First-principles data

formula, method, remark, adsorption energy referenced to the isolated gas-phase atom (negative if bound) [eV]
single Ir adatom on Ir(111) with 25% of the surface-layer atoms replaced by Bi, r2SCAN+rVV10, "this method missed its lab check on metal adatoms; the adatom is metastable, as it's lower once it enters or rearranges the surface; the added element's arrangement is assumed", -5.359